* Mn2Fe5AlB2 [P4/mbm]: r2SCAN mean Mn Bader volume 10.6 Å3, mean Fe Bader volume 12.3 Å3, mean Al Bader volume 5.6 Å3, mean B Bader volume 7.9 Å3
* ZnScInF6 [P312]: r2SCAN mean Zn Bader volume 8.8 Å3, mean Sc Bader volume 8.2 Å3, mean In Bader volume 30.9 Å3, mean F Bader volume 16.5 Å3
* La2MnPd3As4 [P-4m2]: r2SCAN mean La Bader volume 22.0 Å3, mean Mn Bader volume 13.8 Å3, mean Pd Bader volume 19.1 Å3, mean As Bader volume 20.9 Å3
* Zn2TeF8 [C2/m]: r2SCAN mean Zn Bader volume 8.8 Å3, mean Te Bader volume 13.2 Å3, mean F Bader volume 14.2 Å3